Within hybrid DFT (HSE06), a Fe substitutional on Ga neighboring a Mg substitutional on Ga (FeGa–MgGa) in monoclinic Ga2O3 (charge 0, spin 2, on the Ga site with 6 O at a mean 2.00 Å and the Ga site with 6 O at a mean 2.00 Å, about C1 symmetry, nucleus: Ga with 4 O at 1.82 to 1.88 Å, 3.33 Å from the atom with the most spin) (remark: the isotropic part lacks core polarization) is found to have a Fermi contact term for ⁶⁹Ga of 10.2 MHz and an anisotropic part (A∥ − a_iso)/2 of the ⁶⁹Ga hyperfine interaction of 1.00 MHz.